Calculated properties

Ca1 Cd1 Ru1 Zn3 in R3m was studied in vdW-DF-cx (remark: doubtful: it includes the strain energy of another functional's geometry), where its energy of mixing from Ca2RuZn3 and Cd2RuZn3 in the R-3m structure equals -68.80 meV/atom.